Computed values

| compound | symmetry | functional | result | experiment |
|---|---|---|---|---|
| Pb4 S13 Sb6 | C2/m | r2SCAN+rVV10 | gap slope with pressure -36.4 meV/GPa; calculated gap slope with log volume 1.24 eV; calculated least direct gap slope with log volume 1.24 eV; hydrostatic bulk modulus 34.0 GPa | - |
| As1 F6 H3 O1 | P-1 | r2SCAN+rVV10 | gap slope with pressure 44.9 meV/GPa; calculated gap slope with log volume -0.83 eV; calculated least direct gap slope with log volume -1.07 eV; hydrostatic bulk modulus 18.4 GPa | - |
| plumbic oxide | I41/amd | DFT (r2SCAN) | gap slope with pressure 23.7 meV/GPa; calculated gap slope with log volume -2.66 eV; calculated least direct gap slope with log volume -4.71 eV; hydrostatic bulk modulus 112 GPa | PbO2 (P42/mnm): bulk modulus = 170 GPa |
| potassium hexachloromanganate(IV) | Fm-3m | r2SCAN+U | gap slope with pressure -55.3 meV/GPa; calculated gap slope with log volume 0.96 eV; calculated least direct gap slope with log volume 0.79 eV; log moment slope with log volume 0.17; hydrostatic bulk modulus 17.4 GPa | - |
| Ca2 Cu1 O8 P2 | P-1 | DFT (r2SCAN) | gap slope with pressure 10.6 meV/GPa; calculated gap slope with log volume -0.67 eV; calculated least direct gap slope with log volume 1.52 eV; log moment slope with log volume 0.08; hydrostatic bulk modulus 62.6 GPa | - |
| Mg4 O1 Sb2 | I4/mmm | DFT (r2SCAN) | gap slope with pressure 31.6 meV/GPa; calculated gap slope with log volume -2.16 eV; calculated least direct gap slope with log volume -1.87 eV; hydrostatic bulk modulus 68.4 GPa | - |
| strontium indium fluoride (Sr2InF7) | P21/c | DFT (r2SCAN) | gap slope with pressure 33.5 meV/GPa; calculated gap slope with log volume -2.43 eV; calculated least direct gap slope with log volume -2.41 eV; hydrostatic bulk modulus 72.6 GPa | - |
| Ca1 F6 Ge1 | Fm-3m | DFT (r2SCAN) | gap slope with pressure 83.7 meV/GPa; calculated gap slope with log volume -5.53 eV; calculated least direct gap slope with log volume -5.53 eV; hydrostatic bulk modulus 66.1 GPa | - |
| BaGe(SO4)2 | R-3m | DFT (r2SCAN) | gap slope with pressure 24.2 meV/GPa; calculated gap slope with log volume -1.49 eV; calculated least direct gap slope with log volume -1.16 eV; hydrostatic bulk modulus 61.6 GPa | - |
| tetragonal spinel cobalt manganite | - | r2SCAN+U | gap slope with pressure -16.0 meV/GPa; calculated gap slope with log volume 2.43 eV; calculated least direct gap slope with log volume 2.41 eV; log moment slope with log volume 0.19; hydrostatic bulk modulus 152 GPa | - |
| O12 P4 Sb1 | P-1 | DFT (r2SCAN) | gap slope with pressure -142 meV/GPa; calculated gap slope with log volume 4.08 eV; calculated least direct gap slope with log volume 4.13 eV; hydrostatic bulk modulus 28.8 GPa | - |
| Ag1 Cu1 La2 O2 S2 | P-4m2 | DFT (r2SCAN) | gap slope with pressure 43.7 meV/GPa; calculated gap slope with log volume -3.60 eV; calculated least direct gap slope with log volume -3.60 eV; hydrostatic bulk modulus 82.3 GPa | - |
| K4CdP2 | R-3m | r2SCAN+rVV10 | gap slope with pressure 106 meV/GPa; calculated gap slope with log volume -1.98 eV; calculated least direct gap slope with log volume -2.28 eV; hydrostatic bulk modulus 18.6 GPa | - |
| KCdB3O6 | C2/c | DFT (r2SCAN) | gap slope with pressure 69.4 meV/GPa; calculated gap slope with log volume -2.80 eV; calculated least direct gap slope with log volume -3.19 eV; hydrostatic bulk modulus 40.4 GPa | - |
| Ba4P2O | Cmce | r2SCAN+rVV10 | gap slope with pressure -35.7 meV/GPa; calculated gap slope with log volume 1.58 eV; calculated least direct gap slope with log volume 1.58 eV; hydrostatic bulk modulus 44.2 GPa | - |
| B1 Bi1 O4 Sr1 | P21/c | DFT (r2SCAN) | gap slope with pressure 38.3 meV/GPa; calculated gap slope with log volume -3.24 eV; calculated least direct gap slope with log volume -3.14 eV; hydrostatic bulk modulus 84.6 GPa | - |